Calculated properties

Task: estimate the r2SCAN+rVV10 with HSE06 band edges result for P21/c ZrO2(110) on P-1 Mg2V2O7(001).
Answer: valence band step from Mg₂V₂O₇ to ZrO₂ 1.34 eV and conduction band step from Mg₂V₂O₇ to ZrO₂ 2.32 eV

Task: estimate the r2SCAN+rVV10 with HSE06 band edges result for SiC(110) (F4̄3m) on a ferroelectric orthorhombic ZrO₂(110) substrate.
Answer: valence band step from ZrO₂ to SiC 2.45 eV and conduction band step from ZrO₂ to SiC -0.83 eV
As measured, the interface of ZrO2 with SiC (4H) has a conduction band offset of 1.6 eV (ZrO2's edge is the higher).

Q: What does HSE give for SiGe(110) on a GaAs(110) substrate (remark: not checked against measurements)?
A: The valence band step from GaAs to SiGe is 0.26 eV and the conduction band step from GaAs to SiGe is -0.05 eV.

Task: estimate the r2SCAN+rVV10 with HSE06 band edges result for TlI(001) on a ZnSe(110) substrate.
Answer: valence band step from ZnSe to TlI -0.40 eV

Task: estimate the r2SCAN+rVV10 with HSE06 band edges result for Na₃OCl(110) on a La₂TiO₅(001) substrate.
Answer: valence band step from La₂TiO₅ to Na₃OCl 1.12 eV and conduction band step from La₂TiO₅ to Na₃OCl -0.31 eV

Task: estimate the r2SCAN+rVV10 with HSE06 band edges result for Pnnm CaCl2(010) on F-43m ZrCoBi(100).
Answer: valence band step from ZrCoBi to CaCl₂ -3.94 eV and conduction band step from ZrCoBi to CaCl₂ 1.81 eV

Q: What does r2SCAN+rVV10 with HSE06 band edges give for cubic LaAlO₃(110) on a GaSb(110) substrate?
A: The valence band step from GaSb to LaAlO₃ is -3.71 eV and the conduction band step from GaSb to LaAlO₃ is 0.54 eV.

Q: What does r2SCAN+rVV10 with HSE06 band edges give for La₃TaO₇(100) on a BaO₂(001) substrate?
A: The valence band step from BaO₂ to La₃TaO₇ is 0.23 eV and the conduction band step from BaO₂ to La₃TaO₇ is 1.30 eV.